{"compound": "Ni3Pt2Fe", "space_group": "P4/mmm", "system": "+2% biaxial strain in the (001) plane", "method": "PET-OMat-S (machine-learned potential)", "mean atomic volume [Å³/atom]": 13}